* InAl3P4 (P-43m), interstitial W, an ordered alloy: DD-RSH-CAM (remark: a lower state may be missing; this method missed its lab check on levels) zero-phonon energy for hole capture at a centre of charge 0 1.42 eV, structural relaxation energy after a defect of charge 0 captures a hole 0.17 eV, mean phonon energy of the q → q + 1 hole-capture transition with q = 0 42 meV, Huang–Rhys factor (lower bound) for hole capture in the 0 charge state 3.9, classical barrier height E_b for nonradiative h⁺ capture at q = 0 2.36 eV, emission maximum assuming radiative hole capture by a center of charge 0 1.25 eV
* zircon (ZrSiO4), Zn interstitial (Zn_i): DD-RSH-CAM (remark: a lower state may be missing; this method missed its lab check on levels) zero-phonon energy for hole capture at a centre of charge +1 6.03 eV, structural relaxation energy after a defect of charge +1 captures a hole 1.14 eV, mean phonon energy of the q → q + 1 hole-capture transition with q = +1 85 meV, classical barrier height E_b for nonradiative h⁺ capture at q = +1 5.25 eV, emission maximum assuming radiative hole capture by a center of charge +1 4.89 eV, emission linewidth at 300 K for hole capture by the +1 charge state 0.76 eV
* cubic ordered AlSb0.75As0.25 (P-43m, cubic), Ti interstitial (Ti_i), ordered alloy: HSE06 (remark: a lower state may be missing; this method missed its lab check on levels) zero-phonon line (ZPL) for electron capture at q = +2 0.99 eV, relaxation energy for electron capture in charge state +2 0.09 eV, emission peak energy for radiative electron capture in charge state +2 0.90 eV, emission FWHM at 300 K for electron capture in charge state +2 0.16 eV
* orthorhombic Si2CN4 (Aea2, orthorhombic), In atom occupying a C lattice site (In_C): r2SCAN with HSE06 band edges + a polaron self-interaction correction (remark: this method missed its lab check on levels) zero-phonon line (ZPL) for electron capture at q = 0 3.82 eV, relaxation energy for electron capture in charge state 0 0.78 eV, average phonon energy for electron capture in charge state 0 76 meV, classical barrier for nonradiative electron capture in the 0 charge state 2.97 eV, emission FWHM at 300 K for electron capture in charge state 0 0.61 eV
* α-quartz GeO2 (P3121), Ce on Ge's site: DD-RSH-CAM (remark: not checked against measurements) zero-phonon line (ZPL) for electron capture at q = +1 5.58 eV, relaxation energy for electron capture in charge state +1 2.55 eV, average phonon energy for electron capture in charge state +1 44 meV, classical barrier for nonradiative electron capture in the +1 charge state 0.90 eV, emission peak energy for radiative electron capture in charge state +1 3.03 eV, emission FWHM at 300 K for electron capture in charge state +1 0.95 eV
* ferroelectric LiTaO3 (R3c), Pd on Ta's site: HSE06 (remark: a charge may not be stable) zero-phonon energy for hole capture at a centre of charge -2 3.09 eV, structural relaxation energy after a defect of charge -2 captures a hole 1.14 eV, mean phonon energy of the q → q + 1 hole-capture transition with q = -2 79 meV, Huang–Rhys factor (lower bound) for hole capture in the -2 charge state 14.5, classical barrier height E_b for nonradiative h⁺ capture at q = -2 0.82 eV, emission maximum assuming radiative hole capture by a center of charge -2 1.94 eV
* tetragonal HfO2, Ba atom occupying a Hf lattice site (Ba_Hf): r2SCAN with HSE06 band edges zero-phonon line (ZPL) for electron capture at q = 0 4.47 eV, relaxation energy for electron capture in charge state 0 3.35 eV, average phonon energy for electron capture in charge state 0 81 meV, lower-bound estimate of the Huang–Rhys parameter S for electron trapping in charge state 0 41.1, classical barrier for nonradiative electron capture in the 0 charge state 0.09 eV
* YAG (Y3Al5O12) (Ia-3d, cubic), Ag interstitial (Ag_i): DD-RSH-CAM (remark: a lower state may be missing; this method missed its lab check on levels) zero-phonon line (ZPL) for electron capture at q = +2 5.76 eV, relaxation energy for electron capture in charge state +2 1.31 eV, average phonon energy for electron capture in charge state +2 71 meV, lower-bound estimate of the Huang–Rhys parameter S for electron trapping in charge state +2 18.5, classical barrier for nonradiative electron capture in the +2 charge state 3.79 eV, emission peak energy for radiative electron capture in charge state +2 4.45 eV
* zinc-blende AlP (F-43m), Mn on Al's site: DD-RSH-CAM (remark: this method missed its lab check on levels) zero-phonon line (ZPL) for electron capture at q = 0 1.81 eV, relaxation energy for electron capture in charge state 0 0.18 eV, average phonon energy for electron capture in charge state 0 45 meV, lower-bound estimate of the Huang–Rhys parameter S for electron trapping in charge state 0 4.0, classical barrier for nonradiative electron capture in the 0 charge state 3.67 eV, emission peak energy for radiative electron capture in charge state 0 1.63 eV
* ZnTe, Pd atom occupying a Zn lattice site (Pd_Zn): HSE06 zero-phonon line (ZPL) for electron capture at q = 0 1.56 eV, relaxation energy for electron capture in charge state 0 0.19 eV, average phonon energy for electron capture in charge state 0 17 meV, lower-bound estimate of the Huang–Rhys parameter S for electron trapping in charge state 0 11.1, classical barrier for nonradiative electron capture in the 0 charge state 2.43 eV, emission peak energy for radiative electron capture in charge state 0 1.36 eV
* cubic ordered Ga0.75Al0.25P (P-43m, cubic), Ir atom occupying an Al lattice site (Ir_Al), ordered alloy: r2SCAN with HSE06 band edges (remark: a lower state may be missing) zero-phonon line (ZPL) for electron capture at q = +1 1.16 eV, relaxation energy for electron capture in charge state +1 0.24 eV, average phonon energy for electron capture in charge state +1 27 meV, lower-bound estimate of the Huang–Rhys parameter S for electron trapping in charge state +1 8.7, classical barrier for nonradiative electron capture in the +1 charge state 0.90 eV, emission FWHM at 300 K for electron capture in charge state +1 0.27 eV
* inverse spinel Zn2SnO4 (P4122, tetragonal), Li atom occupying a Zn lattice site (Li_Zn), Wyckoff 4a site, 6-fold coordinated by O, mean neighbour distance 2.12 Å: DD-RSH-CAM (remark: this method missed its lab check on levels) zero-phonon line (ZPL) for electron capture at q = 0 2.86 eV, relaxation energy for electron capture in charge state 0 1.46 eV, average phonon energy for electron capture in charge state 0 49 meV, lower-bound estimate of the Huang–Rhys parameter S for electron trapping in charge state 0 29.7, classical barrier for nonradiative electron capture in the 0 charge state 0.34 eV, emission peak energy for radiative electron capture in charge state 0 1.40 eV